Calculated properties

When AlH₂Cl/Ir(111) is calculated with rev-vdW-DF2 (remark: a bond is so stretched that an adsorbate may be little more than its pieces), the shortest Al-Ir distance (adsorbate Al, surface Ir) is 2.45 Å, the shortest H-Ir distance (adsorbate H, surface Ir) is 1.62 Å and the Al–Cl bond distance in the adsorbate is 2.09 Å.
We ran rev-vdW-DF2 on AlHCl adsorbed on Al/Ir-terminated IrAl(110) (remark: a bond is so stretched that an adsorbate may be little more than its pieces) and found that its shortest Al-Ir distance (adsorbate Al, surface Ir) is 2.38 Å, its shortest Al-Al bond length at the adsorbate/surface interface is 2.92 Å, its shortest H-Ir distance (adsorbate H, surface Ir) is 1.64 Å and its Al–Cl bond distance in the adsorbate is 2.10 Å.